Calculated properties

ZnSrBa2 in P4/mmm, Sr_Ba (q = 0), 32-atom simulation cell by r²SCAN → mean outward shift of the defect site's first shell of neighbours -0.032 Å, largest shift of a host atom 0.053 Å
MnCuCs2Cl6 in I4/mmm, V_Cs (q = 0), 30-atom simulation cell by r²SCAN → mean outward shift of the defect site's first shell of neighbours -0.011 Å, largest shift of a host atom 0.212 Å
Pt4PdCu4 in I4/mmm, neutral Cu vacancy, 27-atom cell by r²SCAN → mean outward shift of the defect site's first shell of neighbours -0.014 Å, largest shift of a host atom 0.050 Å
NiPd3 in P4/mmm, V_Ni (q = 0), 32-atom simulation cell by r²SCAN → mean outward shift of the defect site's first shell of neighbours -0.028 Å, largest shift of a host atom 0.059 Å
FeIr6Pt in P4/mmm, neutral Pt vacancy, 32-atom cell by GGA-PBEsol → mean outward shift of the defect site's first shell of neighbours -0.051 Å, largest shift of a host atom 0.057 Å
Y10In3Te3 in P-62m, neutral Te vacancy, 32-atom cell by r²SCAN → mean outward shift of the defect site's first shell of neighbours -0.014 Å, largest shift of a host atom 0.083 Å
Al2NiRu2 in I4mm, Ni_Al (q = 0) (14-fold site), 25-atom simulation cell by r²SCAN → mean outward shift of the defect site's first shell of neighbours -0.019 Å, largest shift of a host atom 0.040 Å
In3Au8La3 in C2/m, In_La (q = 0) (18-fold site), 28-atom simulation cell by r²SCAN → mean outward shift of the defect site's first shell of neighbours -0.008 Å, largest shift of a host atom 0.130 Å
In2Ga2P3As in R3m, neutral P vacancy (site 3 of 6), 48-atom cell by r²SCAN → mean outward shift of the defect site's first shell of neighbours -0.183 Å, largest shift of a host atom 1.081 Å
Pb4SSe3 in Imm2, neutral S vacancy, 32-atom cell by GGA-PBEsol (remark: doubtful: the k-mesh, or the interpolation on it, may be too coarse) → mean outward shift of the defect site's first shell of neighbours -0.047 Å, largest shift of a host atom 0.217 Å
SrGeN2 in I-42d, V_Ge (q = 0), 32-atom simulation cell by r²SCAN → mean outward shift of the defect site's first shell of neighbours 0.182 Å, largest shift of a host atom 0.303 Å
LaRuSn in C2/m, neutral La vacancy, 36-atom cell by r²SCAN → mean outward shift of the defect site's first shell of neighbours 0.223 Å, largest shift of a host atom 0.371 Å
Al3Ga4AsSb6 in P1, V_Ga (q = 0) (site 3 of 4), 42-atom simulation cell by r²SCAN → mean outward shift of the defect site's first shell of neighbours -0.251 Å, largest shift of a host atom 0.258 Å
Cu5Au in Cmmm, V_Au (q = 0), 36-atom simulation cell by r²SCAN → mean outward shift of the defect site's first shell of neighbours -0.074 Å, largest shift of a host atom 0.113 Å
Ga6AlP3As4 in Imm2, neutral Ga vacancy (site 6 of 6), 28-atom cell by GGA-PBEsol → mean outward shift of the defect site's first shell of neighbours -0.193 Å, largest shift of a host atom 0.266 Å
Pd9Fe2Nb in P4/mmm, Fe_Pd (q = 0) (site 2 of 4), 48-atom simulation cell by GGA-PBEsol (remark: not the ground state) → mean outward shift of the defect site's first shell of neighbours -0.038 Å, largest shift of a host atom 0.051 Å